Calculated properties

Ge4 Mo1 Ta1 V4 Zr2 (I4mm, tetragonal) by N12 → volume 15.4 A^3/atom
Au1 Ir5 (Cmmm, orthorhombic), +1% equibiaxial strain in (100) by r²SCAN → calculated bandgap energy 0.00 eV
C$_2$H$_4$N$_2$Te$_2$ (P2$_1$/c, monoclinic) by rVV10 → volume 15.9 A^3/atom
In4 Ni1 Pd5 (C2/m, monoclinic) by PET-OMat-S (machine-learned potential) (remark: without LO-TO splitting) → ω$_{max}$(Γ) 209 cm^-1
Al1 Sb2 Se1 (P-1, triclinic) by PBEsol → volume 26.6 A^3/atom
Ag2 Al1 Br6 Na1 (Fm-3m, cubic) by r²SCAN (remark: doubtful) → m$_h$* (harmonic average over directions) 1.176 m_e
C$_6$H$_8$Br$_2$N$_2$Ni (P2/c, monoclinic) by r2SCAN+rVV10 → volume 11.8 A^3/atom
BaCu2SnGe (I4mm) by HSE06 → volume 22.2 A^3/atom
Co1 Mn1 (P3m1, trigonal) by MS-PBEl → magnetic moment per atom 0.89 μB/atom
BaCu3O4 (Cmmm), +2.25% uniaxial strain along [001] by r²SCAN (remark: doubtful) → highest spin moment of any atom 0.525 μ_B, total energy per atom referenced to zero strain 1.197 meV per atom
Bi1 Ga1 Te2 (R-3m, rhombohedral) by MACE-MPA-0 (machine-learned potential) → Voigt–Reuss–Hill shear modulus 16.87 GPa, VRH Young's modulus 42.62 GPa, C11 55.25 GPa, C12 15.38 GPa, C13 23.41 GPa, C33 36.94 GPa
titanium diselenide (TiSe$_2$) (P6$_3$mc, hexagonal), under an applied pressure of 4 GPa by r2SCAN+rVV10 (remark: doubtful: it includes the strain energy of another functional's geometry) → relative enthalpy ΔH vs. the R-3m polymorph -61.53 meV per atom
Pd5 Ti3 (P4/mmm, tetragonal), under uniaxial strain of -2.4% in the [100] direction by PET-OMat-S (machine-learned potential) → total energy per atom referenced to zero strain 0.353 meV per atom, uniaxial stress σ (positive in tension) -0.296 GPa
Y3Ta2N5O2 (I4/mmm), at 10 GPa by PET-OMAD-S (machine-learned potential) → volume 12.5 A^3/atom
In2 Ir2 Mg1 Ni1 Zr3 (Amm2, orthorhombic) by r2SCAN+rVV10 → calculated bandgap energy 0.00 eV
Mg1 Pb3 Se2 Te2 (R3m, rhombohedral), ε$_{biax}$ = -3% in the (10-10) plane, all other strains zero by GFN1-xTB (tight binding) → total energy per atom referenced to zero strain 27.20 meV per atom, average in-plane stress (tensile positive) -5.984 GPa
rutile-type palladium(II) fluoride (P4$_2$/mnm, tetragonal) by r²SCAN → density of states N(E) averaged over approximately E$_F$ ± 0.2 eV 0.851 states/eV per atom
Ca3Mg2Au2P4 (P-3m1) by MACE-MPA-0+D3(BJ) (machine-learned potential) → Voigt–Reuss–Hill shear modulus 40.17 GPa, VRH Young's modulus 103.7 GPa, C11 152.9 GPa, C12 76.80 GPa, C13 48.02 GPa, C33 109.3 GPa
Al2 Co1 Cu1 Ni1 (P3m1, trigonal) by PBEsol → E$_f$ -0.28 eV atom⁻¹
lanthanum disilicate (La$_2$Si$_2$O$_7$) (Fd-3m, cubic) by B3LYP → calculated direct gap E$_g$,dir 6.131 eV
Tl2CdPbS4 (P4/nbm) by TASK → calculated bandgap energy 0.57 eV
Al2 Ga3 In1 N6 (C222, orthorhombic) by mBJ → CBM effective mass 0.26 m_e
Ba1 Hf1 O6 Sr1 V1 (F-43m, cubic), spin-polarized, FM by PBEsol → E$_f$ -3.15 eV atom⁻¹
rock-salt neptunium antimonide by HSE06 (remark: doubtful) → C11 185.8 GPa, C12 98.81 GPa, C44 -6.60 GPa